DFT results

DFT-PBEsol predicts that the Hg_Ga defect (site 1 of 3) in Sr2NiZn3Ga4 (space group C222) (1-in-12 replacement) has a substitution energy of 0.20 eV.

DFT (LDA) predicts that the (111) surface of TiRh3 (space group Pm-3m) (6.6 Å film) (remark: doubtful: it includes the strain energy of another functional's geometry) has a γ_surf of 2.68 J/m2.

DFT-HSE06 gives the V_Si^× defect (site 2 of 3) in La2Pt3GaSi4 (space group P-4m2) (relative to the pure elements, supercell of 30 atoms) (remark: doubtful: it includes the strain energy of another functional's geometry) an energy of formation of 2.08 eV.

DFT-r2SCAN gives Y4BiTe3 (space group Cmmm) an electronic DOS in a window of about ±0.4 eV centered on the Fermi energy of 0.517 states/eV per atom.

DFT-PBEsol gives A15 Mo3Ir an electronic DOS in a window of about ±0.4 eV centered on the Fermi energy of 1.080 states/eV per atom.

HSE12s gives the (001) surface of Pd2In (space group Pnma) (4.1 Å film) (remark: doubtful: it includes the strain energy of another functional's geometry) a γ_surf of 1.29 J/m2.

DFT (LDA) gives the H_i^× defect in IrZnGa4 (space group I4/mcm) (24-atom simulation cell) an electronic DOS in a window of about ±0.4 eV centered on the Fermi energy of 0.371 states/eV per atom.

DFT-r2SCAN predicts that CoPt3Cu4 (space group C2) has a cell volume per atom of 13.1 Å³/atom.

AM05 gives a neutral Ga-on-In antisite (site 2 of 5) in In5Ga3As4Sb4 (space group P1) (32-atom cell, from the pure elements) (remark: doubtful: it includes the strain energy of another functional's geometry) an energy of formation of -0.17 eV.

r2SCAN+rVV10 predicts that Al substituting for V in MgV2P2O10 (space group C2/m) (1 in 6) (remark: doubtful: it includes the strain energy of another functional's geometry) has a substitution energy of 0.72 eV.

DFT-r2SCAN predicts that a (100) slab of NiTi martensite (slab thickness = 11.3 Å) (remark: doubtful: it includes the strain energy of another functional's geometry) has a γ_surf of 2.30 J/m2.

DFT-r2SCAN gives the (11-20) surface of Sr2NiCuP2 (space group P-6m2) (4.0 Å film) a mean nearest-neighbour (NN) spacing of 2.407 Å, a film thickness (nucleus to nucleus) of 2.133 Å and a shortest interatomic contact of 2.064 Å.

revTPSS gives Cu2NiAl3 (space group P4/mmm) an electronic DOS in a window of about ±0.4 eV centered on the Fermi energy of 0.222 states/eV per atom.

DFT-r2SCAN gives a (11-20) slab of MgLa2MnO6 (space group R-3) (slab thickness = 11.0 Å) a γ_surf of 1.33 J/m2.

BEEF-vdW predicts that the Y_Th defect in ThCuAsO (space group P4/nmm) (1-in-8 replacement) has an electronic DOS in a window of about ±0.4 eV centered on the Fermi energy of 0.133 states/eV per atom.

optB88-vdW predicts that a (100) slab of Hf5CN4 (space group C2/m) (slab thickness = 18.5 Å) has a computed energy band gap of 0.00 eV.